Computed values

the aqueous cleavage of the Si-H bond of SiF3-H by HF, 3 further explicit waters, etchant at 1 mol/L, associative path by DLPNO-CCSD(T)/CBS//B3LYP-D4 plus ωB97M-V/SMD solvation (remark: this method missed its lab check) -> free energy of the pre-reaction complex with respect to the isolated reactants at 25 °C 31.3 kJ mol⁻¹, ΔG(INT1, adduct) at 25 °C relative to separated reactants 7.2 kJ mol⁻¹, G(TS2) − ΣG(isolated reactants) for the Si–O bond-forming step at 25 °C 35.6 kJ mol⁻¹, second-intermediate free energy referenced to the free reactants (adduct, 25 °C) 33.5 kJ mol⁻¹, Gibbs energy of the third transition state relative to the separated reactants (Si-H breaks and H transfer, 25 °C) 59.6 kJ/mol, relative free energy of the product complex (PC) at 25 °C, with the sum of the isolated reactants set to zero -76.9 kJ mol⁻¹
aqueous-phase scission of the silicon–oxygen bond in Si(OH)2F-OSi(OH)3 (a molecular model for SiO2) by the OH⁻ ion, 2 extra explicit H2O, [etchant] = 1 M, associative pathway by ωB97M-V/SMD//B3LYP-D4 (remark: this method missed its lab check) -> free energy of the pre-reaction complex with respect to the isolated reactants at 25 °C -45.3 kJ mol⁻¹, ΔG‡(TS1) vs. separated reactants (Si–O formation + H transfer, 25 °C) -10.6 kJ mol⁻¹, free energy of the adduct intermediate relative to the isolated reactants at 25 °C -53.8 kJ mol⁻¹, free energy of the second transition state (Si–O bond breaking) relative to the isolated reactants at 25 °C -11.7 kJ mol⁻¹, relative free energy of the product complex (PC) at 25 °C, with the sum of the isolated reactants set to zero -32.6 kJ mol⁻¹
neutral hydrolysis of the Si–C bond of the SiC or SiCO model cluster Si(CH2SiH3)2(OH)-CH2SiH3 in water, in neat water with 3 additional explicit waters, direct route without adduct formation by r2SCAN-D4/SMD//B3LYP-D4 (remark: this method missed its lab check) -> free energy of the pre-reaction complex with respect to the isolated reactants at 25 °C 8.8 kJ mol⁻¹, Gibbs energy of the transition state relative to the separated reactants (Si-O forms, Si-C breaks and H transfer, 25 °C) 170.9 kJ/mol, relative free energy of the product complex (PC) at 25 °C, with the sum of the isolated reactants set to zero -78.3 kJ mol⁻¹
the aqueous cleavage of the Si-Si bond of Si(OSiH3)(SiH3)2-SiH3 (a cluster model of silicon under its native oxide) by F⁻, 3 further explicit waters, etchant at 1 mol/L, associative path by LC-ωPBE-D3(BJ)/SMD//B3LYP-D4 (remark: this method missed its lab check) -> free energy of the pre-reaction complex with respect to the isolated reactants at 25 °C 31.9 kJ mol⁻¹, ΔG‡(TS1) vs. separated reactants (Si–F formation, 25 °C) 61.8 kJ mol⁻¹, ΔG(INT1, adduct) at 25 °C relative to separated reactants 45.2 kJ mol⁻¹, ΔG of the second intermediate vs. separated reactants (bond broken, new group bound to the center, 25 °C) 88.3 kJ mol⁻¹, G(TS3, 2 H transfers) − ΣG(isolated reactants) at 25 °C 108.9 kJ mol⁻¹, relative free energy of the product complex (PC) at 25 °C, with the sum of the isolated reactants set to zero -39.2 kJ mol⁻¹
the aqueous cleavage of the Si-N bond of Si(NH2)2F-NH2 (a cluster model of silicon nitride) by HF, 3 further explicit waters, etchant at 1 mol/L, associative path by r2SCAN-D4/SMD//B3LYP-D4 (remark: this method missed its lab check) -> free energy of the pre-reaction complex with respect to the isolated reactants at 25 °C 6.2 kJ mol⁻¹, ΔG‡(TS1) vs. separated reactants (Si–F formation, 25 °C) 14.6 kJ mol⁻¹, ΔG(INT1, adduct) at 25 °C relative to separated reactants -51.3 kJ mol⁻¹, second-intermediate free energy referenced to the free reactants (adduct, 25 °C) -52.1 kJ mol⁻¹, free energy of the second transition state (Si–N bond breaking) relative to the isolated reactants at 25 °C -23.4 kJ mol⁻¹, relative free energy of the product complex (PC) at 25 °C, with the sum of the isolated reactants set to zero -135.1 kJ mol⁻¹
GeH(GeH3)(OH)-GeH3 + H2O2 reaction in water (Ge–Ge bond oxidation, Ge cluster model), stepwise oxidation mechanism, 3 additional explicit waters, etchant concentration 1 mol/L by LC-ωPBE-D3(BJ)/SMD//B3LYP-D4 (remark: this method missed its lab check) -> free energy of the pre-reaction complex with respect to the isolated reactants at 25 °C 22.1 kJ mol⁻¹, ΔG(separated reactants → TS1) for Ge-O formation with 2 H transfers at 25 °C 108.6 kJ mol⁻¹, free energy of the adduct intermediate relative to the isolated reactants at 25 °C 99.0 kJ mol⁻¹, Gibbs free energy change from the free reactants to the second transition state (Ge–O bond forms as the Ge–Ge and O–O bonds break) at 25 °C 173.1 kJ mol⁻¹, relative free energy of the product complex (PC) at 25 °C, with the sum of the isolated reactants set to zero -354.5 kJ mol⁻¹
Ge–H bond cleavage in the germanium cluster model GeH(GeH3)2-H by OH⁻ in aqueous solution, 2 extra explicit H2O, [etchant] = 1 M, associative pathway by PBE0-D3(BJ)/SMD//B3LYP-D4 (remark: this method missed its lab check) -> free energy of the pre-reaction complex with respect to the isolated reactants at 25 °C 28.8 kJ mol⁻¹, ΔG‡(TS1) vs. separated reactants (Ge–O formation, 25 °C) 83.4 kJ mol⁻¹, ΔG(INT1, adduct) at 25 °C relative to separated reactants 81.3 kJ mol⁻¹, ΔG of the second intermediate vs. separated reactants (bond broken, new group bound to the center, 25 °C) 107.6 kJ mol⁻¹, relative Gibbs energy of the third transition state (hydrogen transfer, 25 °C, separated reactants = 0) 105.9 kJ mol⁻¹, relative free energy of the product complex (PC) at 25 °C, with the sum of the isolated reactants set to zero 22.2 kJ mol⁻¹
aqueous cleavage of the Ge-O bond of GeH3-OH by H2O2 (keeping its O-O bond), 3 extra explicit H2O, [etchant] = 1 M, associative pathway by ωB97M-V/SMD//B3LYP-D4 (remark: this method missed its lab check) -> free energy of the pre-reaction complex with respect to the isolated reactants at 25 °C 21.7 kJ mol⁻¹, ΔG(separated reactants → TS1) for Ge-O formation with 4 H transfers at 25 °C 91.0 kJ mol⁻¹, free energy of the adduct intermediate relative to the isolated reactants at 25 °C 29.0 kJ mol⁻¹, relative free energy of the product complex (PC) at 25 °C, with the sum of the isolated reactants set to zero 23.8 kJ mol⁻¹
aqueous Si(OH)3-OSiH3 + HF reaction (Si–O cleavage, SiO2 cluster model), 6 extra explicit H2O, [etchant] = 1 M, associative pathway by LC-ωPBE-D3(BJ)/SMD//B3LYP-D4 (remark: this method missed its lab check) -> free energy of the pre-reaction complex with respect to the isolated reactants at 25 °C 21.6 kJ mol⁻¹, ΔG‡(TS1) vs. separated reactants (Si–F formation, 25 °C) 63.4 kJ mol⁻¹, ΔG(INT1, adduct) at 25 °C relative to separated reactants 43.9 kJ mol⁻¹, Gibbs energy ΔG of transition state 2 (transfer of hydrogen) relative to the infinitely separated reactants at 25 °C 44.2 kJ mol⁻¹, second-intermediate free energy referenced to the free reactants (adduct, 25 °C) 45.9 kJ mol⁻¹, relative free energy of the product complex (PC) at 25 °C, with the sum of the isolated reactants set to zero 18.0 kJ mol⁻¹
Ge–N hydrolysis step in wet etching of surface-oxidized germanium nitride by pure water (Ge(OH)3-NH2 cluster), in neat water with 3 additional explicit waters, associative route by r2SCAN-D4/SMD//B3LYP-D4 (remark: this method missed its lab check) -> free energy of the pre-reaction complex with respect to the isolated reactants at 25 °C 1.6 kJ mol⁻¹, ΔG(separated reactants → TS1) for Ge-O formation with 2 H transfers at 25 °C 21.6 kJ mol⁻¹, free energy of the adduct intermediate relative to the isolated reactants at 25 °C -25.6 kJ mol⁻¹, free energy of the second transition state (Ge–N bond breaking) relative to the isolated reactants at 25 °C -1.9 kJ mol⁻¹, relative free energy of the product complex (PC) at 25 °C, with the sum of the isolated reactants set to zero -25.1 kJ mol⁻¹
reaction of H3O⁺(aq) with the SiGe model cluster Si(GeH3)(OH)2-GeH3 that hydrolyzes the Si–Ge bond, reactants plus 3 explicit H2O, etchant conc. 1 M, direct non-adduct route by ωB97M-V/SMD//B3LYP-D4 (remark: this method missed its lab check; probably too high, as the hydronium must stay beside the bond) -> free energy of the pre-reaction complex with respect to the isolated reactants at 25 °C 32.1 kJ mol⁻¹, relative free energy of the first TS at 25 °C (Si–O formation, Si–Ge rupture and H transfer, separated reactants taken as zero) 123.9 kJ mol⁻¹, free energy at 25 °C of the bond-cleaved intermediate with a new group on the centre, relative to the isolated reactants 109.8 kJ mol⁻¹, relative free energy of the product complex (PC) at 25 °C, with the sum of the isolated reactants set to zero -48.8 kJ mol⁻¹
breaking of the Si-N bond by H2PO4⁻(aq) in SiN_x modeled as the cluster Si(NH2)2F-NHSiH3, 3 extra explicit H2O, [etchant] = 1 M, associative pathway by LC-ωPBE-D3(BJ)/SMD//B3LYP-D4 (remark: this method missed its lab check) -> free energy of the pre-reaction complex with respect to the isolated reactants at 25 °C 11.5 kJ mol⁻¹, ΔG‡(TS1) vs. separated reactants (Si–O formation + H transfer, 25 °C) 22.4 kJ mol⁻¹, ΔG(INT1, adduct) at 25 °C relative to separated reactants -34.9 kJ mol⁻¹, Gibbs energy ΔG of transition state 2 (transfer of hydrogen) relative to the infinitely separated reactants at 25 °C -7.8 kJ mol⁻¹, second-intermediate free energy referenced to the free reactants (adduct, 25 °C) -19.8 kJ mol⁻¹
aqueous cleavage of the Si-H bond of Si-H on the dimer of a nine-atom cage cut from Si(100) and capped with H (a cluster model of silicon) by HF, reactants plus 3 explicit H2O, etchant conc. 1 M, direct non-adduct route by ωB97M-V/C-PCM//B3LYP-D4 (remark: this method missed its lab check) -> free energy of the pre-reaction complex with respect to the isolated reactants at 25 °C 35.8 kJ mol⁻¹, free energy barrier measured from the isolated reactants at 25 °C for forming Si–F and breaking Si–H with 3 H transfers 130.4 kJ mol⁻¹, relative free energy of the product complex (PC) at 25 °C, with the sum of the isolated reactants set to zero -16.3 kJ mol⁻¹
aqueous cleavage of the Si-O bond of Si(CH3)3-OSiH3 (a cluster model of a low-k organosilicate) by water (helped by acetic acid), reactants plus 3 explicit H2O, etchant conc. 1 M, direct non-adduct route by ωB97M-V/SMD//B3LYP-D4 (remark: this method missed its lab check) -> free energy of the pre-reaction complex with respect to the isolated reactants at 25 °C 22.4 kJ mol⁻¹, Gibbs energy of the transition state relative to the separated reactants (Si-O forms, Si-O breaks and H transfer, 25 °C) 101.2 kJ/mol, relative free energy of the product complex (PC) at 25 °C, with the sum of the isolated reactants set to zero 35.6 kJ mol⁻¹
Si-N bond breaking by 2 HF (aqueous, Si3N4 cluster model Si(OH)3-NHSiH3), 1 M pre-complexed etchant, +3 explicit H2O, associative route by PBE0-D3(BJ)/SMD//B3LYP-D4 (remark: this method missed its lab check) -> free energy of the pre-reaction complex with respect to the isolated reactants at 25 °C 15.9 kJ mol⁻¹, ΔG‡(TS1) vs. separated reactants (Si–F formation + H transfer, 25 °C) 38.1 kJ mol⁻¹, free energy of the adduct intermediate relative to the isolated reactants at 25 °C -3.5 kJ mol⁻¹, free energy of the second transition state (Si–N bond breaking) relative to the isolated reactants at 25 °C 4.9 kJ mol⁻¹, relative free energy of the product complex (PC) at 25 °C, with the sum of the isolated reactants set to zero -49.1 kJ mol⁻¹
aqueous-phase Ge–H bond cleavage by H2O in a GeH2(GeH3)–H cluster representing germanium, in neat water with 3 additional explicit waters, direct route without adduct formation by r2SCAN-D4/SMD//B3LYP-D4 (remark: this method missed its lab check) -> free energy of the pre-reaction complex with respect to the isolated reactants at 25 °C 21.3 kJ mol⁻¹, free energy barrier measured from the isolated reactants at 25 °C for forming Ge–O and breaking Ge–H with 4 H transfers 167.7 kJ mol⁻¹, relative free energy of the product complex (PC) at 25 °C, with the sum of the isolated reactants set to zero 16.8 kJ mol⁻¹
aqueous-phase Si–O bond scission by H3PO4 in the Si model cluster SiH2(SiH3)-OH, 3 extra explicit H2O, [etchant] = 1 M, associative pathway by LC-ωPBE-D3(BJ)/SMD//B3LYP-D4 (remark: this method missed its lab check) -> free energy of the pre-reaction complex with respect to the isolated reactants at 25 °C 18.2 kJ mol⁻¹, ΔG‡(TS1) vs. separated reactants (Si–O formation + H transfer, 25 °C) 49.5 kJ mol⁻¹, relative free energy of the product complex (PC) at 25 °C, with the sum of the isolated reactants set to zero 6.4 kJ mol⁻¹
the aqueous cleavage of the Ti-N bond of Ti(OOH)(OH)2-NHTi(OH)3 (a cluster model of titanium nitride in peroxide) by F⁻, 3 further explicit waters, etchant at 1 mol/L, a path on which the metal first binds the new group by PBE0-D3(BJ)/SMD//B3LYP-D4 (remark: this method missed its lab check; includes the metal's uptake of water; the metal may hold too few waters; forms with a further bridge, which can be much lower, were left out) -> free energy of the pre-reaction complex with respect to the isolated reactants at 25 °C 16.6 kJ mol⁻¹, ΔG‡(TS1) vs. separated reactants (Ti–F formation, 25 °C) 36.5 kJ mol⁻¹, Gibbs free energy of the intermediate (bond intact, new non-water ligand on the metal) relative to the separated reactants at 25 °C -17.6 kJ mol⁻¹, free energy of the second transition state (Ti–N bond breaking) relative to the isolated reactants at 25 °C 7.2 kJ mol⁻¹, relative free energy of the product complex (PC) at 25 °C, with the sum of the isolated reactants set to zero -54.4 kJ mol⁻¹
cleavage of the Si–N bond of Si(OH)2-NH in cyclic Si(OH)2NH(SiH2NH)2, a cluster model for silicon nitride, by aqueous OH⁻, 3 extra explicit H2O, [etchant] = 1 M, associative pathway by ωB97M-V/SMD//B3LYP-D4 (remark: this method missed its lab check) -> free energy of the pre-reaction complex with respect to the isolated reactants at 25 °C 0.0 kJ mol⁻¹, ΔG‡(TS1) vs. separated reactants (Si–O formation, 25 °C) 45.3 kJ mol⁻¹, free energy of the adduct intermediate relative to the isolated reactants at 25 °C 28.0 kJ mol⁻¹, Gibbs free energy of TS2 (Si–N bond cleavage with 2 H transfers) relative to the separated reactants at 25 °C 53.6 kJ mol⁻¹, relative free energy of the product complex (PC) at 25 °C, with the sum of the isolated reactants set to zero -47.4 kJ mol⁻¹
HO2⁻ oxidation of the germanium–hydrogen bond of GeH(GeH3)2-H, a cluster representing germanium, in aqueous medium, etchant conc. 1 M, single-step oxidation, 2 added explicit H₂O by LC-ωPBE-D3(BJ)/SMD//B3LYP-D4 (remark: this method missed its lab check) -> free energy of the pre-reaction complex with respect to the isolated reactants at 25 °C 28.1 kJ mol⁻¹, Gibbs energy of activation Δ‡G at 25 °C referenced to the separated reactants (Ge–O and H–O bond making, Ge–H and O–O bond breaking) 165.1 kJ mol⁻¹, relative free energy of the product complex (PC) at 25 °C, with the sum of the isolated reactants set to zero -333.1 kJ mol⁻¹
Si-H bond cleavage in SiH2(GeH3)-H (a cluster model of SiGe) by F⁻ in aqueous solution, 3 extra explicit H2O, [etchant] = 1 M, associative pathway by LC-ωPBE-D3(BJ)/SMD//B3LYP-D4 (remark: this method missed its lab check) -> free energy of the pre-reaction complex with respect to the isolated reactants at 25 °C 34.6 kJ mol⁻¹, ΔG‡(TS1) vs. separated reactants (Si–F formation, 25 °C) 63.8 kJ mol⁻¹, free energy of the adduct intermediate relative to the isolated reactants at 25 °C 57.9 kJ mol⁻¹, ΔG(separated reactants → TS2) for Si–H bond cleavage with transfer of H at 25 °C 120.2 kJ mol⁻¹, relative free energy of the product complex (PC) at 25 °C, with the sum of the isolated reactants set to zero -5.4 kJ mol⁻¹
breaking of the Al-O bond in a cluster model of Al2O3, Al(OH)F(H2O)-OAl(OH)2(H2O), on reaction with F⁻ in the aqueous phase, 3 additional explicit H₂O, etchant at 1 mol L⁻¹, path starting with binding of the new group at the metal center by r2SCAN-D4/SMD//B3LYP-D4 (remark: this method missed its lab check; includes the metal's uptake of water; the metal may hold too few waters; forms with a further bridge, which can be much lower, were left out) -> free energy of the pre-reaction complex with respect to the isolated reactants at 25 °C -15.7 kJ mol⁻¹, ΔG‡(TS1) vs. separated reactants (Al–F formation + H transfer, 25 °C) -5.9 kJ mol⁻¹, Gibbs free energy of the intermediate (bond intact, new non-water ligand on the metal) relative to the separated reactants at 25 °C -48.0 kJ mol⁻¹, free energy of the second transition state (Al–O bond breaking) relative to the isolated reactants at 25 °C -21.3 kJ mol⁻¹, relative free energy of the product complex (PC) at 25 °C, with the sum of the isolated reactants set to zero -35.4 kJ mol⁻¹
the aqueous cleavage of the W-O bond of WO2(OH)-OWO2OH (a cluster model of WO3) by NH2OH (by its O), 3 further explicit waters, etchant at 1 mol/L, a path on which the metal first binds the new group by LC-ωPBE-D3(BJ)/SMD//B3LYP-D4 (remark: this method missed its lab check; includes the metal's uptake of water; the metal may hold too few waters; forms with a further bridge, which can be much lower, were left out) -> free energy of the pre-reaction complex with respect to the isolated reactants at 25 °C -44.5 kJ mol⁻¹, ΔG‡(TS1) vs. separated reactants (W–O formation + H transfer, 25 °C) -27.9 kJ mol⁻¹, relative free energy ΔG of IM1 at 25 °C (bond still intact, new ligand other than water at the metal centre, separated reactants taken as zero) -60.6 kJ mol⁻¹, Gibbs energy ΔG of transition state 2 (transfer of hydrogen) relative to the infinitely separated reactants at 25 °C -16.3 kJ mol⁻¹, Gibbs free energy of the second intermediate (bond intact, new non-water ligand on the metal) relative to the separated reactants at 25 °C -34.7 kJ mol⁻¹, relative free energy of the product complex (PC) at 25 °C, with the sum of the isolated reactants set to zero 7.0 kJ mol⁻¹
the aqueous cleavage of the Si-N bond of Si(NHSiH3)2(NH2)-NH2 (a cluster model of silicon nitride) by water (helped by H3PO4), 3 further explicit waters, etchant at 1 mol/L, associative path by r2SCAN-D4/SMD//B3LYP-D4 (remark: this method missed its lab check) -> free energy of the pre-reaction complex with respect to the isolated reactants at 25 °C -7.7 kJ mol⁻¹, ΔG‡(TS1) vs. separated reactants (Si–O formation, 25 °C) 13.4 kJ mol⁻¹, ΔG(INT1, adduct) at 25 °C relative to separated reactants -32.9 kJ mol⁻¹, Gibbs free energy of TS2 (2 H transfers) relative to the separated reactants at 25 °C -25.8 kJ mol⁻¹, second-intermediate free energy referenced to the free reactants (adduct, 25 °C) -55.4 kJ mol⁻¹, Gibbs free energy of TS3 (Si-O bond formation) relative to the separated reactants at 25 °C -17.8 kJ mol⁻¹
aqueous cleavage of the Ga-O bond of Ga(OH)2(H2O)-OIn(OH)2(H2O) (a cluster model of an oxide of In, Ga, Zn or Sn, such as IGZO or ITO) by HF with H3O⁺, via initial addition of the incoming ligand to the metal, 1 M etchant as a preformed complex, 3 added explicit waters by ωB97M-V/C-PCM//B3LYP-D4 (remark: this method missed its lab check; includes the metal's uptake of water; the metal may hold too few waters; forms with a further bridge, which can be much lower, were left out) -> free energy of the pre-reaction complex with respect to the isolated reactants at 25 °C -113.2 kJ mol⁻¹, ΔG‡(TS1) vs. separated reactants (Ga–F formation, 25 °C) -56.2 kJ mol⁻¹, relative free energy ΔG of IM1 at 25 °C (bond still intact, new ligand other than water at the metal centre, separated reactants taken as zero) -138.7 kJ mol⁻¹, Gibbs energy ΔG of transition state 2 (transfer of hydrogen) relative to the infinitely separated reactants at 25 °C -73.7 kJ mol⁻¹, Gibbs free energy of the second intermediate (bond intact, new non-water ligand on the metal) relative to the separated reactants at 25 °C -74.5 kJ mol⁻¹, relative free energy of the product complex (PC) at 25 °C, with the sum of the isolated reactants set to zero -86.3 kJ mol⁻¹
breaking of the Si-O bond in a cluster model of SiO2, Si(OH)3-OSiH3, on reaction with F⁻ in the aqueous phase, 4 extra explicit H2O, [etchant] = 1 M, associative pathway by r2SCAN-D4/SMD//B3LYP-D4 (remark: this method missed its lab check) -> free energy of the pre-reaction complex with respect to the isolated reactants at 25 °C -3.0 kJ mol⁻¹, ΔG‡(TS1) vs. separated reactants (Si–F formation, 25 °C) 31.4 kJ mol⁻¹, free energy of the adduct intermediate relative to the isolated reactants at 25 °C 15.8 kJ mol⁻¹, free energy of the second transition state (Si–O bond breaking) relative to the isolated reactants at 25 °C 46.1 kJ mol⁻¹, relative free energy of the product complex (PC) at 25 °C, with the sum of the isolated reactants set to zero 8.1 kJ mol⁻¹
H3PO4-assisted Ge-Si hydrolysis step in aqueous etching of SiGe (modeled by the Ge(SiH3)(OH)2-SiH3 cluster), reactants plus 3 explicit H2O, etchant conc. 1 M, direct non-adduct route by ωB97M-V/C-PCM//B3LYP-D4 (remark: this method missed its lab check) -> free energy of the pre-reaction complex with respect to the isolated reactants at 25 °C 2.7 kJ mol⁻¹, relative free energy of the first TS at 25 °C (Ge–O formation, Ge–Si rupture and H transfer, separated reactants taken as zero) 193.2 kJ mol⁻¹, free energy at 25 °C of the bond-cleaved intermediate with a new group on the centre, relative to the isolated reactants 179.2 kJ mol⁻¹, Gibbs energy ΔG of transition state 2 (transfer of hydrogen) relative to the infinitely separated reactants at 25 °C 186.3 kJ mol⁻¹, relative free energy of the product complex (PC) at 25 °C, with the sum of the isolated reactants set to zero 2.3 kJ mol⁻¹
aqueous oxidation of the Si-Si bond of SiH(GeH3)2-SiH3 (a cluster model of SiGe) by HO2⁻, stepwise oxidation mechanism, 3 additional explicit waters, etchant concentration 1 mol/L by LC-ωPBE-D3(BJ)/SMD//B3LYP-D4 (remark: this method missed its lab check) -> free energy of the pre-reaction complex with respect to the isolated reactants at 25 °C 30.9 kJ mol⁻¹, ΔG‡(TS1) vs. separated reactants (Si–O formation, 25 °C) 41.3 kJ mol⁻¹, Gibbs energy of the uncleaved intermediate referenced to infinitely separated reactants at 25 °C 26.3 kJ mol⁻¹, Gibbs free energy change from the free reactants to the second transition state (Si–O bond forms as the Si–Si and O–O bonds break) at 25 °C 83.3 kJ mol⁻¹, relative free energy of the product complex (PC) at 25 °C, with the sum of the isolated reactants set to zero -471.6 kJ mol⁻¹
aqueous-phase Si–O bond rupture by OH⁻ in a strained SiO2 model (Si(OH)2-O unit of the Si(OH)2O(SiH2O)2 ring), 3 extra explicit H2O, [etchant] = 1 M, associative pathway by ωB97M-V/SMD//B3LYP-D4 (remark: this method missed its lab check) -> free energy of the pre-reaction complex with respect to the isolated reactants at 25 °C -16.9 kJ mol⁻¹, ΔG(separated reactants → TS1) for Si-O formation with 2 H transfers at 25 °C 40.5 kJ mol⁻¹, free energy of the adduct intermediate relative to the isolated reactants at 25 °C -0.5 kJ mol⁻¹, free energy of the second transition state (Si–O bond breaking) relative to the isolated reactants at 25 °C 12.7 kJ mol⁻¹, relative free energy of the product complex (PC) at 25 °C, with the sum of the isolated reactants set to zero -29.4 kJ mol⁻¹
reaction of H3O⁺(aq) with the GaP model cluster Ga(OH)2(H2O)-PH2 that hydrolyzes the Ga–P bond, no further explicit waters, etchant at 1 mol/L, hydrolysis by DLPNO-CCSD(T)/CBS//B3LYP-D4 plus ωB97M-V/SMD solvation (remark: this method missed its lab check; includes the metal's uptake of water; the metal may hold too few waters; with so few waters the separated reactants lie too high, so the etchant seems too reactive) -> free energy of the pre-reaction complex with respect to the isolated reactants at 25 °C -60.4 kJ mol⁻¹, Gibbs energy of the first transition state relative to the separated reactants (2 H transfers, 25 °C) 25.9 kJ/mol, ΔG of INT relative to isolated reactants at 25 °C (bond uncleaved, no new non-water ligand on the metal) -45.3 kJ mol⁻¹, free energy of the second transition state (Ga–P bond breaking) relative to the isolated reactants at 25 °C -38.7 kJ mol⁻¹, relative free energy of the product complex (PC) at 25 °C, with the sum of the isolated reactants set to zero -44.5 kJ mol⁻¹
the aqueous cleavage of the Si-O bond of Si(OH)3-OSiF3 (a cluster model of SiO2) by HF2⁻, 3 further explicit waters, etchant at 1 mol/L, associative path by LC-ωPBE-D3(BJ)/SMD//B3LYP-D4 (remark: this method missed its lab check) -> free energy of the pre-reaction complex with respect to the isolated reactants at 25 °C 7.6 kJ mol⁻¹, ΔG‡(TS1) vs. separated reactants (Si–F formation, 25 °C) 35.1 kJ mol⁻¹, free energy of the adduct intermediate relative to the isolated reactants at 25 °C 8.6 kJ mol⁻¹, Gibbs free energy ΔG at 25 °C of the second transition state, in which the Si–O bond breaks and H is transferred, referenced to infinitely separated reactants 37.0 kJ mol⁻¹, relative free energy of the product complex (PC) at 25 °C, with the sum of the isolated reactants set to zero 9.9 kJ mol⁻¹
aqueous-phase scission of the Si-O linkage by H2F3⁻ in the Si(CH3)(OH)2-OSiH3 cluster representing an organosilicate low-κ dielectric, 3 extra explicit H2O, [etchant] = 1 M, associative pathway by PBE0-D3(BJ)/SMD//B3LYP-D4 (remark: this method missed its lab check) -> free energy of the pre-reaction complex with respect to the isolated reactants at 25 °C 6.1 kJ mol⁻¹, ΔG‡(TS1) vs. separated reactants (Si–F formation + H transfer, 25 °C) 60.1 kJ mol⁻¹, ΔG(INT1, adduct) at 25 °C relative to separated reactants 36.4 kJ mol⁻¹, Gibbs energy ΔG of transition state 2 (transfer of hydrogen) relative to the infinitely separated reactants at 25 °C 52.0 kJ mol⁻¹, second-intermediate free energy referenced to the free reactants (adduct, 25 °C) 51.7 kJ mol⁻¹, free energy of TS3 with respect to the isolated reactants at 25 °C for Si–O bond cleavage with 2 hydrogen transfers 55.4 kJ mol⁻¹